Simulation summary

We ran DFT-r2SCAN on LuIr4B4 in I41/acd and found that its crystallographic density D_x is 15.49 g/cm³, its E_hull (compound itself excluded from the hull) is 65 meV atom⁻¹, its cohesive energy is 6.91 eV atom⁻¹ and its total DOS at the Fermi energy is 0.36 per eV per atom.

When K3MoO4(OH) in Cc is calculated with DFT-r2SCAN, the crystallographic density D_x is 2.93 g/cm³, the E_hull (compound itself excluded from the hull) is 18 meV atom⁻¹ and the cohesive energy is 4.48 eV atom⁻¹.

When K2Cu2GeS4 in P2/c is calculated with DFT-r2SCAN, the crystallographic density D_x is 3.48 g/cm³, the E_hull (compound itself excluded from the hull) is 8 meV atom⁻¹ and the cohesive energy is 3.62 eV atom⁻¹.

When α-AgGaO2 is calculated with r2SCAN+rVV10, the crystallographic density D_x is 7.35 g/cm³, the E_hull (compound itself excluded from the hull) is -67 meV atom⁻¹ and the cohesive energy is 4.44 eV atom⁻¹.

When AcPd2Ga in Pnma is calculated with DFT-r2SCAN, the crystallographic density D_x is 10.03 g/cm³, the E_hull (compound itself excluded from the hull) is -8 meV atom⁻¹, the cohesive energy is 4.50 eV atom⁻¹ and the total DOS at the Fermi energy is 0.47 per eV per atom.

We ran DFT-PBEsol on Zn2GeO4 in I-42d and found that its crystallographic density D_x is 5.28 g/cm³. Experimentally, Zn2GeO4 (hexagonal, R-3) has a density of 4.82 g/cm³.

We ran r2SCAN+rVV10 on Li2SnF6 in P-31m and found that its crystallographic density D_x is 4.35 g/cm³, its E_hull (compound itself excluded from the hull) is -83 meV atom⁻¹ and its cohesive energy is 4.34 eV atom⁻¹.

We ran DFT-r2SCAN on Mg2Au3TaO6 in C2/m and found that its crystallographic density D_x is 9.85 g/cm³, its E_hull (compound itself excluded from the hull) is 37 meV atom⁻¹ and its cohesive energy is 5.16 eV atom⁻¹.

When LaIrSb in Pnma is calculated with r2SCAN+rVV10, the crystallographic density D_x is 10.87 g/cm³, the E_hull (compound itself excluded from the hull) is 34 meV atom⁻¹, the cohesive energy is 5.86 eV atom⁻¹ and the total DOS at the Fermi energy is 0.56 per eV per atom.

We ran DFT-r2SCAN on Rh2GaSn2 in P-3m1 and found that its crystallographic density D_x is 9.43 g/cm³, its E_hull (compound itself excluded from the hull) is 40 meV atom⁻¹, its cohesive energy is 4.51 eV atom⁻¹ and its total DOS at the Fermi energy is 0.23 per eV per atom.

We ran DFT-r2SCAN on Na9(N3)Cl8 in C2/m and found that its crystallographic density D_x is 2.13 g/cm³, its E_hull (compound itself excluded from the hull) is 27 meV atom⁻¹ and its cohesive energy is 3.40 eV atom⁻¹.

We ran r2SCAN+rVV10 on LuAgTe2 in P2/m and found that its crystallographic density D_x is 7.38 g/cm³, its E_hull (compound itself excluded from the hull) is 33 meV atom⁻¹ and its cohesive energy is 4.13 eV atom⁻¹. When LuAgTe2 (trigonal, CuScS2 type, P3m1) is measured, the density is 8.06 g/cm³ (X-ray).

We ran DFT-r2SCAN on X2-Sc2SiO5 in C2/c and found that its crystallographic density D_x is 3.51 g/cm³, its E_hull (compound itself excluded from the hull) is 15 meV atom⁻¹ and its cohesive energy is 6.92 eV atom⁻¹. In the lab, it shows a density of 3.52 g/cm³ (monoclinic C2/c, single crystal).

When Cs3Li2F5 in I4/mmm is calculated with DFT-r2SCAN, the crystallographic density D_x is 4.49 g/cm³, the E_hull (compound itself excluded from the hull) is 43 meV atom⁻¹ and the cohesive energy is 3.90 eV atom⁻¹.

We ran DFT-r2SCAN on CuAl3Te5 in P1 and found that its crystallographic density D_x is 4.80 g/cm³, its E_hull (compound itself excluded from the hull) is 9 meV atom⁻¹ and its cohesive energy is 3.38 eV atom⁻¹.

We ran DFT-r2SCAN on KZrSe2 in R-3m and found that its crystallographic density D_x is 4.69 g/cm³, its E_hull (compound itself excluded from the hull) is 11 meV atom⁻¹, its cohesive energy is 4.47 eV atom⁻¹ and its total DOS at the Fermi energy is 0.47 per eV per atom.

When half-Heusler VRuSb is calculated with r2SCAN+rVV10, the crystallographic density D_x is 8.46 g/cm³, the E_hull (compound itself excluded from the hull) is 29 meV atom⁻¹ and the cohesive energy is 5.11 eV atom⁻¹.

When cubic perovskite RbHgF3 in Pm-3m is calculated with DFT-r2SCAN, the crystallographic density D_x is 6.09 g/cm³, the E_hull (compound itself excluded from the hull) is 11 meV atom⁻¹ and the cohesive energy is 2.93 eV atom⁻¹.

We ran DFT-r2SCAN on BaMg2Si2 in I4/mmm and found that its crystallographic density D_x is 3.37 g/cm³, its E_hull (compound itself excluded from the hull) is -9 meV atom⁻¹, its cohesive energy is 3.36 eV atom⁻¹ and its total DOS at the Fermi energy is 0.15 per eV per atom.

When NdNiAl in Pnma is calculated with DFT-PBEsol, the crystallographic density D_x is 6.80 g/cm³ and the total DOS at the Fermi energy is 0.50 per eV per atom.

When Ca3Be2F10 in P-1 is calculated with r2SCAN+rVV10, the crystallographic density D_x is 3.06 g/cm³, the E_hull (compound itself excluded from the hull) is 80 meV atom⁻¹ and the cohesive energy is 5.48 eV atom⁻¹.

We ran DFT-r2SCAN on LaRu3B2 in P6/mmm and found that its crystallographic density D_x is 9.46 g/cm³, its cohesive energy is 6.31 eV atom⁻¹ and its total DOS at the Fermi energy is 0.616 per eV per atom.

We ran DFT-r2SCAN on AcMg2Pd2 in I4/mmm and found that its crystallographic density D_x is 7.22 g/cm³, its E_hull (compound itself excluded from the hull) is -13 meV atom⁻¹, its cohesive energy is 3.71 eV atom⁻¹ and its total DOS at the Fermi energy is 0.41 per eV per atom.

We ran DFT-r2SCAN on AcB4O6N in Pmn21 and found that its crystallographic density D_x is 6.04 g/cm³ and its cohesive energy is 6.78 eV atom⁻¹.